Calculated properties

[HSE06] carbon (space group Fd-3m), pair made of substitutional boron and substitutional beryllium, charge 0, spin 1/2, about Cs symmetry, nucleus: Be with 3 C at 1.60 to 1.68 Å and 1 B at 2.03 Å, part of the defect, 1.68 Å from the atom with the most spin (remark: probably depends on the cell's size): ⁹Be hyperfine tensor principal value of least absolute size = -3.73 MHz, principal ⁹Be hyperfine coupling of middle magnitude = 6.47 MHz, principal ⁹Be hyperfine coupling largest in magnitude = 7.56 MHz